Relaxed structures from a DFT study of the aqueous cleavage of the Ge-O bond of Ge(OH)F2-OSiH3 (a cluster model of SiGe's oxide) by F⁻; 3 further explicit waters

They can include metastable forms and fragments. Learned potentials proposed many of the starting structures.

The reactants' complex (3 F, 1 Ge, 10 H, 5 O and 1 Si atoms, charge -1, singlet), relaxed in B3LYP-D4 in a continuum of water:
20
pbc="F F F"
O 0.215 -2.306 -0.779
Ge -0.58 -1.832 0.674
F -1.729 -3.084 1.09
F 0.483 -1.796 2.062
O -1.41 -0.295 0.72
Si -2.723 0.423 -0.021
F 1.67 -0.606 -1.739
O 0.325 1.714 -1.673
O 2.808 0.13 0.508
O 0.686 1.77 1.214
H 0.836 -1.567 -1.197
H -2.747 0.072 -1.458
H -3.963 -0.053 0.634
H -2.564 1.879 0.171
H 0.385 1.898 -0.714
H 0.801 0.855 -1.764
H 3.621 0.617 0.31
H 2.451 -0.155 -0.376
H -0.043 1.132 1.298
H 1.478 1.205 1.04

The products' complex (3 F, 1 Ge, 10 H, 5 O and 1 Si atoms, charge -1, singlet), relaxed in B3LYP-D4 in a continuum of water:
20
pbc="F F F"
O -1.428 -0.651 -1.13
Ge -0.781 -2.152 -0.437
F -2.479 -2.717 -0.014
F -0.633 -3.569 -1.513
O 0.259 1.549 -1.431
Si -0.474 3.002 -1.131
F 0.979 -1.753 -0.876
O 0.621 0.054 2.438
O -0.259 -2.315 1.28
O 2.097 0.497 0.15
H -0.745 0.037 -1.301
H 0.502 4.12 -1.21
H -1.105 3.02 0.214
H -1.515 3.173 -2.17
H 0.302 -0.811 2.088
H 1.118 -0.168 3.24
H 0.996 1.246 -0.819
H -1.005 -2.635 1.814
H 1.661 0.458 1.035
H 1.889 -0.385 -0.226

An intermediate (3 F, 1 Ge, 10 H, 5 O and 1 Si atoms, charge -1, singlet), relaxed in B3LYP-D4 in a continuum of water:
20
pbc="F F F"
O -1.486 0.115 -0.584
Ge -0.11 -1.012 -0.259
F -1.264 -2.209 0.562
F 1.02 0.221 -1.037
O 0.318 -2.248 -1.482
Si 1.362 -2.177 -2.759
F -2.993 2.897 2.268
O 1.063 1.695 2.18
O 0.875 -0.888 1.25
O -1.133 2.473 0.772
H -2.314 -0.286 -0.271
H 1.316 -3.512 -3.406
H 2.754 -1.907 -2.322
H 0.954 -1.152 -3.751
H 1.074 0.755 1.874
H 0.506 -1.467 1.935
H -0.315 2.26 1.294
H -2.212 2.708 1.647
H -1.304 1.655 0.243
H 1.888 2.079 1.847

An intermediate (3 F, 1 Ge, 10 H, 5 O and 1 Si atoms, charge -1, singlet), relaxed in B3LYP-D4 in a continuum of water:
20
pbc="F F F"
O -0.276 -0.302 1.67
Ge -0.288 1.476 0.605
F -0.427 3.118 -0.184
F -2.09 1.461 0.997
O -0.581 0.547 -0.954
Si -1.947 -0.086 -1.588
F -0.012 2.265 2.246
O 0.601 -2.334 0.278
O 1.535 1.305 0.363
O 2.6 -0.863 -0.786
H 0.036 -1.112 1.145
H -2.953 0.953 -1.939
H -1.571 -0.798 -2.838
H -2.598 -1.068 -0.68
H 1.374 -1.899 -0.171
H 2.008 1.643 1.139
H 0.984 -3.031 0.834
H 2.236 -0.023 -0.391
H 2.535 -0.742 -1.745
H -1.166 -0.509 1.998

An intermediate (3 F, 1 Ge, 10 H, 5 O and 1 Si atoms, charge -1, singlet), relaxed in B3LYP-D4 in a continuum of water:
20
pbc="F F F"
O -1.802 -1.114 0.51
Ge -0.924 -0.812 -0.998
F -0.73 -2.622 -1.269
F -1.783 -0.746 -2.561
O 0.863 -0.597 -1.027
Si 2.017 -1.641 -1.609
F -1.137 1.027 -0.917
O 1.802 0.688 1.316
O -2.362 0.95 2.229
O -0.311 2.492 1.241
H -0.604 2.149 0.372
H 3.284 -0.87 -1.614
H 1.699 -2.074 -2.99
H 2.18 -2.826 -0.734
H 1.496 0.267 0.483
H 2.666 1.068 1.098
H -2.022 -0.302 1.032
H -3.186 1.424 2.037
H 0.497 1.955 1.41
H -1.642 1.586 1.992

An intermediate (3 F, 1 Ge, 10 H, 5 O and 1 Si atoms, charge -1, singlet), relaxed in B3LYP-D4 in a continuum of water:
20
pbc="F F F"
O 0.033 1.57 0.409
Ge -0.195 0.556 -1.032
F -1.086 1.923 -1.877
F 1.038 0.64 -2.321
O -1.596 -0.535 -1.221
Si -3.123 -0.246 -1.783
F -0.002 -1.917 1.658
O 3.174 -0.178 0.649
O 0.8 -0.968 -0.366
O 1.211 0.212 2.547
H 2.671 0.078 1.456
H -3.799 0.824 -1.009
H -3.121 0.116 -3.222
H -3.872 -1.514 -1.608
H 1.073 0.464 3.471
H 0.391 -1.436 0.549
H 3.487 0.658 0.271
H 1.733 -0.71 -0.129
H 0.717 -0.639 2.399
H 0.466 1.1 1.161

An intermediate (3 F, 1 Ge, 10 H, 5 O and 1 Si atoms, charge -1, singlet), relaxed in B3LYP-D4 in a continuum of water:
20
pbc="F F F"
O 0.694 -2.053 -0.423
Ge 0.542 -1.096 1.133
F 0.2 0.013 2.572
F -0.842 -2.163 1.717
O -0.953 0.064 0.263
Si -1.926 1.177 1.062
F 1.729 -2.079 2.122
O -0.779 0.329 -2.279
O 1.826 0.09 0.511
O 1.859 0.782 -2.077
H 0.062 -2.786 -0.408
H -1.141 2.336 1.537
H -2.618 0.508 2.181
H -2.914 1.635 0.056
H 1.884 0.566 -1.103
H -0.908 0.119 -0.761
H 0.2 0.508 -2.335
H 1.905 0.839 1.119
H -0.916 -0.509 -2.748
H 2.096 1.719 -2.139

An intermediate (3 F, 1 Ge, 10 H, 5 O and 1 Si atoms, charge -1, singlet), relaxed in B3LYP-D4 in a continuum of water:
20
pbc="F F F"
O 0.285 0.22 -2.799
Ge -0.469 -0.525 -1.274
F -1.804 -1.344 -2.281
F 0.617 -2.034 -1.452
O 0.909 0.274 -0.196
Si 2.424 -0.347 0.028
F -1.524 0.983 -1.03
O 0.014 1.916 1.417
O -1.774 0.374 2.228
O -1.217 -1.274 0.287
H -0.262 -0.024 -3.56
H 3.159 0.657 0.842
H 2.413 -1.625 0.781
H 3.146 -0.533 -1.253
H 0.668 2.092 2.115
H 0.454 1.24 0.698
H -1.64 -0.297 1.478
H -0.77 1.344 1.838
H -1.964 -1.835 0.03
H -2.664 0.738 2.105

A reactant or product on its own (2 F, 1 Ge, 4 H, 2 O and 1 Si atoms, singlet), relaxed in B3LYP-D4 in a continuum of water:
10
pbc="F F F"
O -0.495 -1.999 0.074
Ge -1.225 -0.424 0.258
F -2.601 -0.207 -0.789
F -1.912 -0.199 1.846
O -0.098 0.848 -0.045
Si 1.522 1.114 -0.334
H -1.11 -2.737 0.234
H 1.848 0.696 -1.716
H 2.334 0.344 0.635
H 1.737 2.566 -0.162
